pristine TiN (100) facet, C atom (in CO; bonded to O, and to Ti of the surface) of the adsorbed product of the step CCTBA → CO* + C11H10Co2O5* (CCTBA dissociates at its Co-C bond), surface concentration Γ = 0.86 nm⁻²
functional: RPBE ΔSCF on r2SCAN+rVV10 geometries
remark: not checked against measurements; the product may have lower forms
core-level C 1s binding-energy shift (relative to C bonded to O and Co in gaseous CCTBA, a mean over 6 such atoms, after adding the adsorbate-free surface's work function): -4.56 eV

Ru(0001)-(2×2) with 0.25 ML of O in hcp sites, C atom (bonded to 3 H and C; one of 3 alike) of intact adsorbed (2,4-dimethylpentadienyl)(ethylcyclopentadienyl)ruthenium, surface concentration Γ = 0.99 nm⁻²
functional: r2SCAN ΔSCF on r2SCAN+rVV10 geometries
remark: not checked against measurements; the hole is probably overscreened in this small cell
core-level C 1s binding-energy shift (relative to C bonded to 3 H and C in gaseous Ru(EtCp)(dmpd), C-C 1.50 Å, after adding the adsorbate-free surface's work function): -0.15 eV
final-state (screening) part of the C 1s shift (relative to C bonded to 3 H and C in gaseous Ru(EtCp)(dmpd), C-C 1.50 Å, after adding the adsorbate-free surface's work function): -1.70 eV

clean C54-TiSi₂(001) slab, C atom (bonded to 3 H and O) of intact adsorbed SiMe3(OMe), surface concentration Γ = 0.64 nm⁻²
functional: RPBE ΔSCF on r2SCAN+rVV10 geometries
remark: not checked against measurements; the thin slab distorts; the surface is metastable, as it has a lower form; at best metastable, as a reacted form is lower; a bond of the surface opens
core-level C 1s binding-energy shift (relative to C bonded to 3 H and O in gaseous SiMe3(OMe), after adding the adsorbate-free surface's work function): -1.40 eV

clean Ir(111), C atom (in C2H6N; bonded to 3 H and N; one of 4 alike) of the adsorbed product of the step Ti(NMe2)3* → Ti(NMe2)2* + NMe2* (earlier: Ti(NMe2)4 dissociates at its bond to NMe2), surface concentration Γ = 0.98 nm⁻²
functional: RPBE ΔSCF on r2SCAN+rVV10 geometries
remark: not checked against measurements; the product may have lower forms
core-level C 1s binding-energy shift (relative to C bonded to 3 H and N in gaseous Ti(NMe2)4, a mean over 8 such atoms, after adding the adsorbate-free surface's work function): -0.54 eV

clean Ti(0001), C atom (in C6H12NSi2; bonded to H and Si, and to 3 Ti of the surface; one of 3 alike) of reacted SiMe3(NHSiMe3) (split into C6H12NSi2 (on Ti) and 7 × H (on Ti)), surface concentration Γ = 0.84 nm⁻²
functional: PBEsol ΔSCF on r2SCAN+rVV10 geometries
remark: not checked against measurements; other products may be lower
core-level C 1s binding-energy shift (relative to C bonded to 3 H and Si in gaseous SiMe3(NHSiMe3), after adding the adsorbate-free surface's work function): -2.58 eV

a-Ta₂O₅ (4.7 OH/nm²), C atom (in C2H3O2; bonded to 3 H and C) of reacted acetic acid (split into C2H3O2 (on Ta) and H (on O)), surface concentration Γ = 0.79 nm⁻²
functional: r2SCAN ΔSCF on r2SCAN+rVV10 geometries
remark: not checked against measurements; one small patch, and a learned potential made the glass; the surface is metastable, as it has a lower form; other products may be lower
core-level C 1s binding-energy shift (relative to C bonded to 3 H and C in gaseous AcOH): -2.04 eV
initial-state part of the C 1s shift (relative to C bonded to 3 H and C in gaseous AcOH): -0.65 eV
final-state (screening) part of the C 1s shift (relative to C bonded to 3 H and C in gaseous AcOH): -1.39 eV

clean Pd(111), C atom (in C5H5; bonded to H and 2 C, and to Pd of the surface; one of 5 alike) of reacted MgCp2 (split into C5H5Mg (on Pd) and C5H5 (on Pd)), surface concentration Γ = 0.95 nm⁻²
functional: PBEsol ΔSCF on r2SCAN+rVV10 geometries
remark: not checked against measurements; other products may be lower
core-level C 1s binding-energy shift (relative to C bonded to H, 2 C and Mg in gaseous MgCp2, after adding the adsorbate-free surface's work function): -0.51 eV

a-Al₂O₃ (7.2 OH/nm²), C atom (in a molecule with no bond to the surface; bonded to 3 H and Pt; one of 3 alike) of intact adsorbed Pt(MeCp)Me3, surface concentration Γ = 0.90 nm⁻²
functional: HSE06 ΔSCF on r2SCAN+rVV10 geometries
remark: not checked against measurements; one small patch, and a learned potential made the glass; the surface is metastable, as it has a lower form
core-level C 1s binding-energy shift (relative to C bonded to 3 H and Pt in gaseous Pt(MeCp)Me3): -0.54 eV